Crystal; System; Theory; Remark; Binding energy to the surface (negative if bound) [eV]
Zr(NEtMe)4 adsorbed on α-cristobalite SiO2(101) with 2.4 OSiMe3 and 2.4 OH per nm²; coverage 0.61 per nm², intact; r2SCAN+rVV10; "not checked against measurements; one of several forms of this termination"; -0.91